Computed values

We ran HSE06 hybrid DFT on a neutral indium vacancy defect (next to 1 As, 2 In and 3 Sb) in AsIn₃Sb₂ (P1) (36-atom supercell) and found that its DOS near E_F (about ±0.4 eV) is 0.335 states/eV per atom. We ran TM on ordered LaIn₀.₂Al₀.₈ (P4/mmm) and found that its DOS near E_F (about ±0.4 eV) is 0.537 states/eV per atom.